{"compound": "AgTe", "space_group": "F-43m", "method": "PBE", "remark": "without LO-TO splitting", "highest optical phonon frequency at Γ [cm-1]": 132}
{"compound": "orthorhombic Nb2S5", "space_group": "Pmm2, No. 25", "method": "PBEsol", "atomic volume [Å3/atom]": 22.1}
{"compound": "hexagonal AlTe4V", "space_group": "P-6m2, No. 187", "system": "with the lattice vectors of GaVTe4", "method": "PBE+D3(BJ)", "total magnetic moment per atom [μB per atom]": 0.16}
{"compound": "hexagonal SSeSn", "space_group": "P-6m2, No. 187", "method": "PBE", "average DOS within approximately ±0.2 eV of the Fermi level [states/eV per atom]": 0.425}